Simulation summary

Calculations on the reaction HfCp(NMe2)3 → C11H22HfN3* + H* (by C-H scission; HfCp(NMe2)3 = (cyclopentadienyl)tris(dimethylamido)hafnium) at a full inhibitor layer of (dimethylamino)dimethyl(octyl)silane (bound by SiMe2(nOct)(NMe2) → SiC12H28N* + ½ H2; 1.3 per nm²) on bare (111) face of copper (A = 1.48 nm² per cell) with rev-vdW-DF2//r2SCAN+rVV10 (remark: not checked against measurements; the inhibitors move aside, over an unknown barrier) yield an apparent barrier (transition state vs. separated reactants) of 0.82 eV, an E_TS − E_IS, with the adsorbed state as initial state (IS) of 1.50 eV and an inhibitor-induced shift in transition-state energy (inhibited minus uninhibited surface, each at its best site) of 1.16 eV.

Calculations on the reaction C10H23OSi* + H* → C10H24OSi at a full inhibitor layer of (dimethylamino)dimethyl(octyl)silane (bound by SiMe2(nOct)(NMe2) + H* → SiC10H23* + C2H7N; 2.8 per nm²) on a-SiO2 (4.1 OH/nm²) (A = 1.45 nm² per cell) with transition-state theory on rev-vdW-DF2//r2SCAN+rVV10 (remark: r2SCAN+rVV10 missed its lab check on layers' densities and losses; a higher saddle may lie on the way; an unconfirmed saddle; one patch of a glass that a learned potential made; the loss may only thin the layer; the slab has a lower form; with estimated vibrations) yield a log₁₀ of the net reaction rate per surface site (s⁻¹) at 150 °C, side reactions ignored of -12.3, a log₁₀ of the net reaction rate per surface site (s⁻¹) at 250 °C, side reactions ignored of -6.0, a log₁₀ of the net reaction rate per surface site (s⁻¹) at 350 °C, side reactions ignored of -1.8 and a log₁₀ of the net reaction rate per surface site (s⁻¹) at 450 °C, side reactions ignored of 1.1.

With transition-state theory on HSE06-D3(BJ)//r2SCAN+rVV10, we obtain for Si2H6 adsorbed on a-HfO2 (6.7 OH/nm²) (A = 1.19 nm² per cell) (remark: not checked against measurements; one patch of a glass that a learned potential made) an activation energy for molecular desorption from the Arrhenius equation at 250 °C of 0.68 eV, a base-10 logarithm of the rate constant for desorption of the intact molecule in s⁻¹ at 150 °C of 7.1, a base-10 logarithm of the rate constant for desorption of the intact molecule in s⁻¹ at 250 °C of 8.6, a base-10 logarithm of the rate constant for desorption of the intact molecule in s⁻¹ at 350 °C of 9.7 and a base-10 logarithm of the rate constant for desorption of the intact molecule in s⁻¹ at 450 °C of 10.4.

Calculations on the reaction Hf(NMe2)4 → C8H23HfN4* + H* (by C-H scission; Hf(NMe2)4 = tetrakis(dimethylamido)hafnium) on bare (10-10) face of ruthenium (0.92 nm² slab cell, gas phase at 10 Pa) with transition-state theory on r2SCAN+rVV10 (remark: this method missed its lab check on sticking probabilities; crowded by its periodic images; its electronic state is in doubt; r2SCAN+rVV10's magnetism here may be an artefact) yield a log₁₀ of the net reaction rate per surface site (s⁻¹) at 150 °C, side reactions ignored of 4.1, a log₁₀ of the net reaction rate per surface site (s⁻¹) at 250 °C, side reactions ignored of 4.1, a log₁₀ of the net reaction rate per surface site (s⁻¹) at 350 °C, side reactions ignored of 4.0 and a log₁₀ of the net reaction rate per surface site (s⁻¹) at 450 °C, side reactions ignored of 4.0.